First-principles data

Within r2SCAN, a neutral Pd vacancy (V_Pd) in BaPd2S4 in P21/m, #11 (2e site (0.52, 0.25, 0.01), under Pd-rich conditions) is found to have a net moment change of 0.0 μB.
A Zn vacancy (V_Zn) in zinc gallium selenide (ZnGa2Se4) in P-42m, #111 was studied in r2SCAN with HSE06 band edges, where its number of unpaired electrons in the +2 charge state equals 0.00, its number of unpaired electrons in the +1 charge state equals 1, its number of unpaired electrons in the -1 charge state equals 1 and its number of unpaired electrons in the -2 charge state equals 0.00.